{"compound": "BN", "space_group": "F-43m", "system": "Cu incorporated on the B sublattice, charge 0, spin 1, about C2v symmetry, nucleus: B with 4 N at 1.53 to 1.57 Å, 2.65 Å from the atom with the most spin, mean of 4 alike", "method": "HSE", "remark": "in a test radical the isotropic part was over 25% off the all-electron value", "smallest-magnitude principal value of the ¹¹B hyperfine tensor [MHz]": -3.76, "intermediate-magnitude principal value of the ¹¹B hyperfine tensor [MHz]": -6.29, "¹¹B principal hyperfine component A_zz (largest in magnitude) [MHz]": -7.12, "core contribution to A_iso(¹¹B) [MHz]": 0.56}